Simulation summary

## ordered Ge0.1Si0.9 in Cm, #8, P atom occupying a Si lattice site (site 3 of 9), 1 in every 27 substituted
DFT (PBEsol) results
calculated widest gap near the Fermi level: 0.408 eV
calculated gap between filled and empty levels: 0.000 eV

## HfZrGe2O8 in I-4, #82, neutral interstitial H, periodic cell with 24 atoms
DFT (PBE) results
calculated widest gap near the Fermi level: 3.321 eV
calculated gap between filled and empty levels: 0.000 eV

## Ga2AlP3 in P3m1, #156, Zn atom occupying a Ga lattice site (site 2 of 2), 1 in every 8 substituted
DFT (PBE) results
calculated widest gap near the Fermi level: 1.527 eV
calculated gap between filled and empty levels: 0.000 eV

## ScGa3Al2N6 in Cm, C substituting for N (next to 2 Ga and 2 Sc), 5.56% C
HSE06 hybrid DFT results
remark: doubtful
calculated widest gap near the Fermi level: 2.097 eV